Computed values

Y11Mg9Pt4 (No. 65) by DFT-r2SCAN → field gradient Vzz (Pt) 28.2 ×10²¹ V/m², field gradient's asymmetry (Pt) 0.42
KPbHgCl5 (C2/c) by r2SCAN+rVV10 → field gradient Vzz (Hg) -9.51 ×10²¹ V/m², field gradient's asymmetry (Hg) 1, quadrupole coupling size (Hg) 89.0 MHz, highest NQR line (Hg) 51.4 MHz
CaIrF6·2H2O (P21/c) by DFT-r2SCAN → field gradient Vzz (Ir) -43.1 ×10²¹ V/m², field gradient's asymmetry (Ir) 0.01
CaLa6Mg (No. 12) by DFT-r2SCAN → field gradient Vzz (Ca) 0.41 ×10²¹ V/m², field gradient's asymmetry (Ca) 0.44, quadrupole coupling size (Ca) 0.401 MHz, highest NQR line (Ca) 0.084 MHz, field gradient Vzz (Mg) -0.15 ×10²¹ V/m², field gradient's asymmetry (Mg) 0.77
double perovskite Sr2CaIrO6 by DFT-r2SCAN → field gradient Vzz (Ir) -1.60 ×10²¹ V/m², field gradient's asymmetry (Ir) 0.88, quadrupole coupling size (Ir) 31.6 MHz, highest NQR line (Ir) 17.7 MHz
V4AuZnC2 (No. 187) by DFT-r2SCAN → field gradient Vzz (Au) -21.7 ×10²¹ V/m², field gradient's asymmetry (Au) 0.00, quadrupole coupling size (Au) 287 MHz, highest NQR line (Au) 143 MHz
Ba4CuZn (P4/mmm) by r2SCAN+rVV10 → field gradient Vzz (Cu) 0.73 ×10²¹ V/m², quadrupole coupling size (Cu) 3.86 MHz, highest NQR line (Cu) 1.93 MHz, field gradient Vzz (Zn) 1.00 ×10²¹ V/m², quadrupole coupling size (Zn) 2.95 MHz, highest NQR line (Zn) 0.885 MHz
Zr5Fe4Au (No. 123) by DFT-r2SCAN → field gradient Vzz (Au) -17.4 ×10²¹ V/m², field gradient's asymmetry (Au) 0.00, quadrupole coupling size (Au) 230 MHz, highest NQR line (Au) 115 MHz
Ir2HfAl (No. 123) by DFT-r2SCAN → field gradient Vzz (Ir) 14.2 ×10²¹ V/m², field gradient's asymmetry (Ir) 0.65, quadrupole coupling size (Ir) 281 MHz, highest NQR line (Ir) 150 MHz, field gradient Vzz (Hf) -12.0 ×10²¹ V/m²
Cu2HgI2Cl2 (No. 3) by r2SCAN+rVV10 → field gradient Vzz (Hg) -27.8 ×10²¹ V/m², field gradient's asymmetry (Hg) 0.19, quadrupole coupling size (Hg) 260 MHz, highest NQR line (Hg) 131 MHz
Ba2Pt4AuGe3 (P-4m2) by DFT-r2SCAN → field gradient Vzz (Au) 8.02 ×10²¹ V/m², field gradient's asymmetry (Au) 0.00
ScPtAlSi (No. 36) by DFT-r2SCAN → field gradient Vzz (Pt) 12.9 ×10²¹ V/m², field gradient's asymmetry (Pt) 0.16
Zr2AuZn6 (No. 164) by DFT-r2SCAN → field gradient Vzz (Au) 7.90 ×10²¹ V/m², field gradient's asymmetry (Au) 0.00
Sr3CdIrO6 (No. 167) by DFT-r2SCAN → field gradient Vzz (Ir) -27.3 ×10²¹ V/m², field gradient's asymmetry (Ir) 0.16, quadrupole coupling size (Ir) 539 MHz, highest NQR line (Ir) 271 MHz
HgSc(CO3)2 (No. 2) by DFT-r2SCAN → field gradient Vzz (Hg) -35.9 ×10²¹ V/m², field gradient's asymmetry (Hg) 0.36, quadrupole coupling size (Hg) 336 MHz, highest NQR line (Hg) 172 MHz
Fe2IrSi (No. 99) by DFT-r2SCAN → field gradient Vzz (Ir) -7.79 ×10²¹ V/m², field gradient's asymmetry (Ir) 0.00, quadrupole coupling size (Ir) 154 MHz, highest NQR line (Ir) 76.9 MHz
HgNpO2(TeO3)2 (No. 12) by r2SCAN+rVV10 → field gradient Vzz (Hg) -51.5 ×10²¹ V/m², field gradient's asymmetry (Hg) 0.22, quadrupole coupling size (Hg) 482 MHz, highest NQR line (Hg) 243 MHz
La6RuIr2Pt (No. 146) by DFT-r2SCAN → field gradient Vzz (Pt) -13.7 ×10²¹ V/m², field gradient's asymmetry (Pt) 0.00
Rb2Hg2Te2Se (C2/m) by r2SCAN+rVV10 → field gradient Vzz (Hg) 19.1 ×10²¹ V/m², field gradient's asymmetry (Hg) 0.09
MgPt5Au2 (I4/mmm) by DFT-r2SCAN → field gradient Vzz (Au) -0.42 ×10²¹ V/m², field gradient's asymmetry (Au) 0.00
Cs4Au2HI (No. 63) by r2SCAN+rVV10 → field gradient Vzz (Au) 3.44 ×10²¹ V/m², field gradient's asymmetry (Au) 0.38, quadrupole coupling size (Au) 45.5 MHz, highest NQR line (Au) 23.3 MHz, field gradient's asymmetry (H) 0.00
NaHgRhF6 (No. 163) by DFT-r2SCAN → field gradient Vzz (Hg) 4.47 ×10²¹ V/m², field gradient's asymmetry (Hg) 0.00
HfIrPtCu (No. 47) by DFT-r2SCAN → field gradient Vzz (Hf) -8.82 ×10²¹ V/m², quadrupole coupling size (Hf) 718 MHz, highest NQR line (Hf) 150 MHz, field gradient Vzz (Ir) 18.9 ×10²¹ V/m², field gradient's asymmetry (Ir) 0.71
Nb3V3Pt2 (No. 155) by DFT-r2SCAN → field gradient Vzz (Pt) 0.39 ×10²¹ V/m², field gradient's asymmetry (Pt) 0.79
RbCdAuSe2 (No. 67) by r2SCAN+rVV10 → field gradient Vzz (Au) -47.6 ×10²¹ V/m², field gradient's asymmetry (Au) 0.45, quadrupole coupling size (Au) 629 MHz, highest NQR line (Au) 325 MHz
BaRhIrAs2 (No. 119) by DFT-r2SCAN → field gradient Vzz (Rh) -0.10 ×10²¹ V/m²
MgPtIn4 (Cmcm) by DFT-r2SCAN → field gradient Vzz (Pt) -5.83 ×10²¹ V/m², field gradient's asymmetry (Pt) 0.57
PdPt2Al2 (No. 127) by DFT-r2SCAN → field gradient Vzz (Pt) -7.16 ×10²¹ V/m², field gradient's asymmetry (Pt) 0.55
Ba2Ni2Au (No. 71) by DFT-r2SCAN → field gradient Vzz (Au) -35.6 ×10²¹ V/m², field gradient's asymmetry (Au) 0.69, quadrupole coupling size (Au) 471 MHz, highest NQR line (Au) 254 MHz
CaCoIrP2 (I-4m2) by DFT-r2SCAN → field gradient Vzz (Ir) 0.61 ×10²¹ V/m², field gradient's asymmetry (Ir) 0.35, quadrupole coupling size (Ir) 12.0 MHz, highest NQR line (Ir) 6.14 MHz
Ti3AuGa2 (No. 123) by DFT-r2SCAN → field gradient Vzz (Au) -16.9 ×10²¹ V/m², field gradient's asymmetry (Au) 0.01, quadrupole coupling size (Au) 223 MHz, highest NQR line (Au) 112 MHz
Ni2Rh4IrPt (No. 123) by DFT-r2SCAN → field gradient Vzz (Pt) -2.59 ×10²¹ V/m², field gradient's asymmetry (Pt) 0.00